Computed values

| formula | space group | case | method | remark | result |
|---|---|---|---|---|---|
| ordered Hg0.25Zn0.75S | Pmn2_1, No. 31 | substitutional gold on the zinc site | r²SCAN, against HSE06's band edges | - | defect's acceptor level, above the valence-band top 1.10 eV; defect's deepest level, from the nearer band edge 1.10 eV |
| Be4Te3Se | P-4m2 | As on Se's site | r²SCAN, against HSE06's band edges | - | defect's acceptor level, above the valence-band top 0.20 eV; defect's deepest level, from the nearer band edge 0.20 eV |
| MgTiN2 | R-3m, No. 166 | substitutional indium on the titanium site | a hydrogen-like model (on r²SCAN's band mass) | a hydrogen-like estimate | defect's acceptor level, above the valence-band top 0.00 eV; defect's deepest level, from the nearer band edge 0.00 eV |
| ordered In0.875Al0.125Sb | F-43m, No. 216 | substitutional magnesium on the indium site | a hydrogen-like model (on r²SCAN+rVV10's band mass) | a hydrogen-like estimate | defect's acceptor level, above the valence-band top 0.03 eV; defect's deepest level, from the nearer band edge 0.03 eV |
| 3R-MoSe2 | R3m | interstitial F | a hydrogen-like model (on r²SCAN+rVV10's band mass) | a hydrogen-like estimate | defect's acceptor level, above the valence-band top 0.08 eV; defect's deepest level, from the nearer band edge 0.08 eV |
| Cu2Al2Se3S | C2 | interstitial F | a hydrogen-like model (on r²SCAN's band mass) | a hydrogen-like estimate | defect's acceptor level, above the valence-band top 0.12 eV; defect's deepest level, from the nearer band edge 0.12 eV |
| β-ZnP2 | P21/c | Li on Zn's site | a hydrogen-like model (on r²SCAN's band mass) | a hydrogen-like estimate | defect's acceptor level, above the valence-band top 0.06 eV; defect's deepest level, from the nearer band edge 0.06 eV |
| ordered Cd0.5Zn0.5S | P-4m2, No. 115 | substitutional silver on the cadmium site | r²SCAN, against HSE06's band edges | - | defect's acceptor level, above the valence-band top 0.94 eV; defect's deepest level, from the nearer band edge 0.94 eV |
| ordered Cd0.5Zn0.5SiAs2 | I-4, No. 82 | substitutional aluminum on the silicon site | a hydrogen-like model (on r²SCAN's band mass) | a hydrogen-like estimate | defect's acceptor level, above the valence-band top 0.03 eV; defect's deepest level, from the nearer band edge 0.03 eV |
| ZnAlPSe | R3m, No. 160 | substitutional germanium on the phosphorus site | r²SCAN, against HSE06's band edges | - | defect's acceptor level, above the valence-band top 1.04 eV; defect's deepest level, from the nearer band edge 1.04 eV |
| SbSiTe3 | R-3, No. 148 | antimony vacancy defect | a hydrogen-like model (on r²SCAN+rVV10's band mass) | a hydrogen-like estimate | defect's acceptor level, above the valence-band top 0.01 eV; defect's deepest level, from the nearer band edge 0.11 eV |
| Zn2SiO4 (zinc silicate) | R-3, No. 148 | substitutional aluminum on the silicon site | r²SCAN, against HSE06's band edges | - | defect's acceptor level, above the valence-band top 1.82 eV; defect's deepest level, from the nearer band edge 1.82 eV; peak of the defect's emission 1.96 eV; defect's classical barrier to capture 0.92 eV |